HSE06 gives SrMgSbF (R-3m, #166) a complexity factor of the holes in HSE06 of 2.5, a hole mass in HSE06, in the lightest direction of 0.31 mₑ, a hole mass in HSE06, in the heaviest direction of 36.56 mₑ, a least vertical distance from the holes' band to the next, near its edge, in HSE06 of 0.35 eV, an assured complexity factor of the holes in HSE06 of 2.5 and an assured density-of-states mass of the holes in HSE06 of 0.87 mₑ. HSE06 predicts that ordered Cd0.5Zn0.5Te0.25Se0.75 (C2, #5) has a complexity factor of the holes in HSE06 of 1.1, a hole mass in HSE06, in the lightest direction of 0.39 mₑ, a hole mass in HSE06, in the heaviest direction of 1.01 mₑ, a least vertical distance from the holes' band to the next, near its edge, in HSE06 of 0.03 eV, an assured complexity factor of the holes in HSE06 of 1.1 and an assured density-of-states mass of the holes in HSE06 of 0.62 mₑ.